Calculated properties

alpha-quartz GeO2 [P3121], Al on Ge's site next to F on O's site, charge +1, spin 1/2, about C1 symmetry, nucleus: Ge with 4 O at 1.73 to 1.75 Å, 4.03 Å from the atom with the most spin by DD-PBE0 on HSE06 geometries (remark: HSE06, which gave the structure, may spread the hole too far) => quadrupole coupling eQVzz/h of ⁷³Ge 11.4 MHz, net spin on the atom (in its Voronoi cell) -0.001 electrons
wurtzite AlN [P6_3mc, no. 186], Al-site Be next to Al-site Ge, charge -1, spin 1/2, about Cs symmetry, nucleus: Ge with 4 N at 1.95 to 2.00 Å, part of the defect and with the most spin by r²SCAN on HSE06 geometries (remark: this charge is never the stable one; the sign means little, as η is near 1) => quadrupole coupling eQVzz/h of ⁷³Ge -17.1 MHz
α-Al2O3, Al-site Ge next to O-site N, charge -1, spin 1/2, about C1 symmetry, nucleus: Ge with 1 N at 1.79 Å and 4 O at 1.98 to 2.21 Å, part of the defect and with the most spin by HSE06 (remark: this charge is never the stable one) => quadrupole coupling eQVzz/h of ⁷³Ge 111 MHz, field-gradient asymmetry η 0.14, net spin on the atom (in its Voronoi cell) 0.427 electrons, net s spin on the atom (in its PAW sphere) 0.344 electrons, net p spin on the atom (in its PAW sphere) 0.101 electrons
alpha-quartz SiO2 [P3_221, no. 154], Si-site Ge next to O-site S, charge +1, spin 1/2, about C1 symmetry, nucleus: Ge with 3 O at 1.70 to 1.72 Å and 1 S at 2.25 Å, part of the defect, 2.25 Å from the atom with the most spin by r²SCAN on HSE06 geometries => quadrupole coupling eQVzz/h of ⁷³Ge -38.9 MHz, net spin on the atom (in its Voronoi cell) -0.006 electrons